DFT results

| compound | symmetry | system | functional | remark | result |
|---|---|---|---|---|---|
| amorphous InGaZnO4 | - | O atom (bonded to 1 In and 3 Zn; 3.28 Å from the defect) at an O vacancy holding one H (charge +1; as H on metal; the missing O was bonded to 3 In and 1 Zn; nearest metals Zn at 1.8 Å, In at 2.1 Å, In at 2.4 Å, In at 2.5 Å and Ga at 3.6 Å) | r²SCAN | not checked against measurements; a learned potential made the glass; without the cell's charged background, about 0.2 eV higher per unit of positive charge; with the core hole its sign may differ | initial-state ΔBE(O 1s) vs. the O mean in the defect-free film -0.08 eV; initial-state O 1s core-level shift (CLS) from the same atom's binding energy in the pristine structure 0.03 eV |
| MoCl<sub>2</sub>(CO)⁻ formation through loss of neutral CO in DEA to gaseous MoCl<sub>2</sub>(CO)<sub>2</sub> | - | - | B2GP-PLYP-D3(BJ)//ωB97X-D3(BJ) | not checked against measurements | thermodynamic threshold energy at 0 K -0.51 eV |
| OH-covered Cu<sub>2</sub>O(100) (5.6 bridging OH per nm²), a model for native Cu oxide | - | reaction O-H* + Hf(OiPr)4 → O-Hf(OiPr)3* + iPrOH (Hf(OiPr)4 = tetraisopropoxohafnium), in-plane cell area 1.43 nm², pressure of the gas 10 Pa | transition-state theory on HSE06-D3(BJ)//r2SCAN+rVV10 | r2SCAN+rVV10 missed its lab check on sticking probabilities; crowded by its periodic images; includes a rearrangement of the surface | common logarithm of the net per-site reaction rate in s⁻¹ at 150 °C, competition from other reactions ignored 4.1; common logarithm of the net per-site reaction rate in s⁻¹ at 250 °C, competition from other reactions ignored 4.1; common logarithm of the net per-site reaction rate in s⁻¹ at 350 °C, competition from other reactions ignored 4.0; common logarithm of the net per-site reaction rate in s⁻¹ at 450 °C, competition from other reactions ignored 4.0 |
| SiHF(ads) on TiSi<sub>2</sub>(111) (C54 phase, Si termination) with a precoverage of 17.6 Si/nm² | - | supercell area of 1.36 nm² | RPBE//rev-vdW-DF2 | the same calculation in rev-vdW-DF2 missed its lab check on clean surfaces; the surface itself rearranges; the layer rearranges into a lower form than its reference; the layer has a lower arrangement that the search missed; the search may have missed a lower arrangement of the layer | reaction energy to form it from the gases HF, SiH<sub>4</sub> and H<sub>2</sub> -1.71 eV; ΔE<sub>ads</sub> relative to the clean surface (positive = weaker adsorption) -0.62 eV |
| amorphous In-Ga-Zn-O (In:Ga:Zn = 1:4:1) | - | Ga atom (neighbours O at 1.81, 1.83, 1.83 and 1.86 Å; nearest metal Zn at 3.07 Å; 4.37 Å from the defect) at an O vacancy (charge +1; the missing O was bonded to 2 Ga and 1 Zn; nearest metals Zn at 1.8 Å, Ga at 1.8 Å, Ga at 2.3 Å, Zn at 3.5 Å and In at 3.6 Å) | HSE06 on r2SCAN geometries | a learned potential made the glass; this form is never the stable one in HSE06 | s-projected atomic spin population (PAW sphere) 0.003 electrons; spin-up minus spin-down p occupancy of the atom's PAW sphere 0.003 electrons; d-orbital spin population in the atom's PAW sphere 0.001 electrons |
| wurtzite AlN | P63mc | interstitial C, charge +1, spin 1/2, about Cs symmetry, nucleus: N with 1 C at 1.24 Å and 2 Al at 1.91 Å, with the most spin | r2SCAN on HSE06 geometries | in a test radical the isotropic part was over 25% off the all-electron value | ¹⁴N Fermi contact hyperfine constant 23.2 MHz; ¹⁴N anisotropic hyperfine constant b (A∥ = a + 2b) 24.9 MHz |
| interstitial H in amorphous In-Ga-Zn oxide (In:Ga:Zn = 2:3:1) | - | mean over samples | DD-PBE0 | a learned potential made the glass; not checked against measurements | +1/-1 charge-state transition level measured downward from the CBM (each charge at its preferred site, non-hydride configurations excluded at -1) -0.37 eV |
| the aqueous cleavage of the In-As bond of In(OH)2(H2O)-AsH2 (a cluster model of InAs) by acetic acid | - | 3 further explicit waters, etchant at 1 mol/L, a path on which the metal first binds the new group | ωB97M-V/SMD//B3LYP-D4 | this method missed its lab check; includes the metal's uptake of water; the metal may hold too few waters | free energy of intermediate 3 with respect to the isolated reactants at 25 °C (bond not yet cleaved, metal bearing a new group other than water) 8.3 kJ/mol; Gibbs energy ΔG of the post-reactive complex relative to the reactants at infinite separation (25 °C) -2.7 kJ/mol |
| L12 scandium trialuminide | - | substitutional Be impurity at the Al site | GGA-PBEsol | not checked against measurements | ΔE<sub>f</sub> at a hydrostatic volume change ΔV/V<sub>0</sub> = -1.5% -50 meV; ΔE<sub>f</sub> at a hydrostatic volume change ΔV/V<sub>0</sub> = +1.5% 48 meV; formation energy relative to the unstrained crystal at -2% biaxial strain in the (001) plane, most stable orientation -110 meV; formation energy relative to the unstrained crystal at +2% biaxial strain in the (001) plane, most stable orientation 97 meV; formation enthalpy change with uniaxial loading along [100] to -1% strain, for the preferred defect orientation -22 meV; formation enthalpy change with uniaxial loading along [100] to +1% strain, for the preferred defect orientation 20 meV |
| surface dissociation step C<sub>2</sub>H<sub>6</sub>(ad) → 2 CH<sub>3</sub>(ad) on ruthenium(0001) | - | - | harmonic transition-state theory on RPBE//rev-vdW-DF2 | - | log10 of the reverse rate coefficient in s⁻¹ per surface site at 300 °C, for unit coverages of the reacting species -7.5; log10 of the reaction probability per gas-surface collision at 300 °C -25.2 |
| β-silicon nitride | - | substitutional Ge impurity at the Si site, charge -1, spin 1/2, about Cs symmetry, nucleus: Si with 4 N at 1.65 to 1.74 Å, 3.03 Å from the atom with the most spin, mean of 2 alike | HSE06 | this charge is never the stable one; the isotropic part lacks core polarization | eigenvalue of A(²⁹Si) closest to zero -35.7 MHz; median-magnitude eigenvalue of A(²⁹Si) -35.8 MHz; ²⁹Si HF tensor principal value A<sub>ii</sub> (largest in magnitude) -49.1 MHz |
| TiN (100), bare | - | reaction [C5H9O2]* + MoO2Cl2 → Cl* + [C5H9O2]MoO2Cl* at a full inhibitor layer of pivalic acid (bound by tBuCOOH → C5H9O2* + ½ H2; 3.9 per nm²), less one molecule per cell,, surface cell area 1.78 nm² | r2SCAN+rVV10 | not checked against measurements; a higher saddle may lie on the way; an unconfirmed saddle; other bonds change too; the adsorbed precursor is ionized, so this holds only at about one per cell | reaction barrier from the adsorbed state 2.07 eV |